Simulation summary

| formula | symmetry | method | calculated E_gap [eV] |
|---|---|---|---|
| ordered In1.5Al0.5S3 | R3 | PBE0@PBE | 2.50 |